DFT results

formula; symmetry; case; functional; remark; result
Sc3AlN4; Pm-3m; -2.25% uniaxial strain along [001]; PET-OMAD-S (machine-learned potential); -; "E_strain 6.836 meV atom⁻¹; σ_uniaxial (tensile > 0) -9.557 GPa"
CuF3; P6322; -1% biaxial strain in the (10-10) plane; PBEsol; -; "E_strain 1.004 meV atom⁻¹; direction-averaged in-plane stress σip (positive for tension) -1.500 GPa"
AsGa₃InPSb₂; #25; -3% uniaxial strain along [001], other dimensions held; r²SCAN+D3(BJ)-ATM; -; "E_strain 7.367 meV atom⁻¹; σ_uniaxial (tensile > 0) -3.047 GPa"
Ba₂LaO₆Ta; #148; +1.6% uniaxial strain along [1-100]; r2SCAN; doubtful: a reported test of magnetic order or of stability may not show what is said of it; E_strain 0.563 meV atom⁻¹
ordered Si₀.₅Ge₀.₁₂₅Sn₀.₃₇₅; #160; +2% biaxial strain in the (0001) plane, other dimensions held; PET-OMAD-S (machine-learned potential); -; "E_strain 8.013 meV atom⁻¹; direction-averaged in-plane stress σip (positive for tension) 2.437 GPa"
Rb2KTeH; P4/mmm; +3% uniaxial strain along [100]; r2SCAN; -; "E_strain 2.894 meV atom⁻¹; σ_uniaxial (tensile > 0) 0.897 GPa"
Mg₂OS₃Sn; #8; +3.6% shear strain between [001] and [010]; r2SCAN; -; "E_strain 1.777 meV atom⁻¹; σ_shear 0.737 GPa"
Al₄In₃P₇; #160; +2.4% uniaxial strain along [1-100]; r2SCAN; -; "E_strain 4.586 meV atom⁻¹; σ_uniaxial (tensile > 0) 2.719 GPa"
β-AgAlO₂; -; +1.2% shear strain between [001] and [010]; PET-OMAD-S+D3(BJ) (machine-learned potential); -; "E_strain 0.167 meV atom⁻¹; σ_shear 0.350 GPa"
karelianite (O₃V₂); -; -3% biaxial strain in the (10-10) plane, other dimensions held; HSE06; doubtful; "E_strain 31.57 meV atom⁻¹; direction-averaged in-plane stress σip (positive for tension) -17.72 GPa"
GeSi5; I-4m2; -3% uniaxial strain along [110], other dimensions held; r2SCAN; -; "E_strain 9.622 meV atom⁻¹; σ_uniaxial (tensile > 0) -5.015 GPa"
enargite-type Cu₃PS₄; -; -0.8% biaxial strain in the (001) plane; r2SCAN; -; "E_strain 1.194 meV atom⁻¹; direction-averaged in-plane stress σip (positive for tension) -1.411 GPa"
Al₃Au₄; #139; +1.8% shear strain between [110] and [001]; SevenNet-0 (machine-learned potential); -; "E_strain -3.449 meV atom⁻¹; σ_shear -0.611 GPa"
AlO₃Sc; #11; -1.5% biaxial strain in the (100) plane; r2SCAN; -; "E_strain 4.351 meV atom⁻¹; direction-averaged in-plane stress σip (positive for tension) -3.960 GPa"
monoclinic Ga₂Se₃; -; +1.6% biaxial strain in the (001) plane; r2SCAN; -; "E_strain 3.014 meV atom⁻¹; direction-averaged in-plane stress σip (positive for tension) 1.150 GPa"
GeSi3; P3m1; +1.2% biaxial strain in the (0001) plane; LAK; -; "E_strain 4.306 meV atom⁻¹; direction-averaged in-plane stress σip (positive for tension) 2.662 GPa"